DFT results

Calculations on MgSc2B6 (P6/mmm) with r2SCAN+SOC yield a calculated band-gap energy of 0.00 eV. Calculations on Ag2SiTe3 (Imm2) with DFT-HSE06 yield a calculated band-gap energy of 0.00 eV. With vdW-DF2, we obtain for NbV<sub>3</sub>C<sub>4</sub> (Pmmm, no. 47) a calculated band-gap energy of 0.00 eV. Calculations on InAl<sub>6</sub>Sb<sub>7</sub> (R3m, no. 160) with HSE03 yield a calculated band-gap energy of 1.29 eV. With DFT-HSE06, we obtain for ScGaAlN<sub>3</sub> (I4mm, no. 107) a calculated band-gap energy of 1.96 eV. With DFT-HSE06, we obtain for Hf<sub>3</sub>VC<sub>4</sub> (I4/mmm, no. 139) (in the Hf<sub>3</sub>TaC<sub>4</sub> lattice) a calculated band-gap energy of 0.00 eV. With DFT-HSE06, we obtain for TiNiCuAl (P-6m2, no. 187) a calculated band-gap energy of 0.00 eV. Calculations on Ni<sub>2</sub>Al (I4/mmm, no. 139) (in the Pt<sub>2</sub>Al lattice) with DFT (LDA) yield a calculated band-gap energy of 0.00 eV. With TPSSh, we obtain for CsLaO<sub>2</sub> (R-3m, no. 166) a calculated band-gap energy of 3.58 eV. With DFT-HSE06, we obtain for AgHg<sub>2</sub>Ga (R3m, no. 160) a calculated band-gap energy of 0.00 eV. Calculations on YScCuAg (P4mm, no. 99) (in the YScAuAg lattice) with DFT-HSE06 yield a calculated band-gap energy of 0.00 eV. With DFT (LDA), we obtain for LaPtSn (P-6m2) a calculated band-gap energy of 0.00 eV. With TM, we obtain for TlHSe (I4mm, no. 107) (in the CsHSe lattice) a calculated band-gap energy of 1.83 eV. Calculations on Zr<sub>6</sub>WPt (I4/mmm, no. 139) (under uniaxial strain of -2.4% in the [110] direction, other dimensions fixed) with r2SCAN+SOC yield a calculated band-gap energy of 0.00 eV. With DFT-HSE06, we obtain for Ge<sub>2</sub>TeSe<sub>4</sub>S<sub>2</sub> (C2, no. 5) (uniaxial strain ∥ [010]: -2%) (remark: doubtful) a calculated band-gap energy of 0.30 eV. With DFT-r2SCAN, we obtain for Zr<sub>2</sub>SnPtSe<sub>4</sub>Te<sub>4</sub> (Cm, no. 8) (remark: doubtful: the gap is so narrow that the bands may be crossed or inverted) a calculated band-gap energy of 0.04 eV.